DFT (r2SCAN) gives an O atom (neighbours In at 2.09 Å (which has 5 O), In at 2.10 Å (5 O), In at 2.14 Å (5 O); 2.63 Å from the defect) at an O vacancy (charge +2; the missing O was bonded to 2 In and 2 Zn; nearest metals Zn at 2.2 Å, In at 2.4 Å, In at 2.4 Å, Ga at 3.0 Å and Zn at 3.5 Å) in InGaZnO4 in the amorphous phase (remark: such values missed their lab check; a learned potential made the glass; includes a lasting rearrangement of the glass) a ¹⁷O QCC (C_Q) of 4.13 MHz and an electric-field-gradient (EFG) asymmetry η of 0.27.